Simulation summary

[PBEsol] interstitial F at the (211) twin boundary in θ-CuAl2, one solute atom per 0.74 nm² (remark: not checked against measurements): E_seg at the most stable site, relative to a bulk CuAl2 interstitial site (negative = bound) = -0.43 eV